Calculated properties

Formula, Symmetry, Case, Functional, Remark, Principal ²⁹Si hyperfine value (smallest in size) [MHz], Principal ²⁹Si hyperfine value (middle in size) [MHz], Principal ²⁹Si hyperfine value (largest in size) [MHz]
4H-SiC, P63mc, "S on C's site next to Ti on Si's site, 4H polytype, charge +1, spin 1/2, on the quasi-cubic site of C and the quasi-cubic site of Si, about Cs symmetry, nucleus: Si with 3 C at 1.84 to 1.85 Å and 1 S at 2.17 Å, 3.78 Å from the atom with the most spin, mean of 2 alike", HSE06, not fully relaxed; the isotropic part lacks core polarization, -13.2, -13.4, -17.3
elemental silicon, -, "indium–nickel complex (In(Si)–Ni(i)), charge 0, spin 1/2, about Cs symmetry, nucleus: Si with 4 Si at 2.36 Å, 5.89 Å from the atom with the most spin, mean of 2 alike", HSE06, the isotropic part lacks core polarization, -12.7, -13.2, -20.0